trigonal Te (P3121), (0001) surface, 6.0 Å film | DFT (PBE) | ionization potential: 5.64 eV [observed: Te (P3121): ionisation energy 4.9 eV (photoemission threshold)]